Simulation summary

PBE predicts that the (010) Ga6WTi surface [C2/m, No. 12] (9.5 Å film) has a mean nearest-neighbour (NN) spacing of 2.661 Å, a film thickness measured between the outermost atomic centers of 7.952 Å and a minimum interatomic distance of 2.549 Å.
PBE+D3(BJ) predicts that an ultrathin sheet of VLuAs2Cl2 [Pm, No. 6] (1 layer) has a ΔHf of -0.78 eV atom⁻¹.